HfO2 (amorphous, 6.7 surface OH per nm²), S atom (in a molecule with no bond to the surface; bonded to 2 C) of intact adsorbed thiophene, at a coverage of 0.84/nm² / HSE06 ΔSCF on r2SCAN+rVV10 geometries (remark: its lab check passed, but had no case like this; one small patch, and a learned potential made the glass) / binding energy Eb of the sulfur 2p3/2 level with respect to the vacuum level of the surface without adsorbates (calibrated to one measured line) 168.92 eV
amorphous SiO2 with a surface OH concentration of 4.1 × 10¹⁴ cm⁻², etch step (*O)2Si(OH)2 + HF(g) + NH3(g) → (*O)SiF(OH)2 + *OH + NH3(g) (HF breaking the Si-O back bond, with NH3 as the proton's relay), Si site with initial Si–O bond lengths of 1.60, 1.63, 1.64 and 1.64 Å, cell area 1.45 nm² / r2SCAN+rVV10 (remark: not checked against measurements; a proton is already shared or passed in the adsorbed state; one patch of a glass that a learned potential made; one site of one small amorphous model; the surface is metastable, as it has a lower form) / pre-reaction coadsorption energy of both molecules, negative when bound -1.83 eV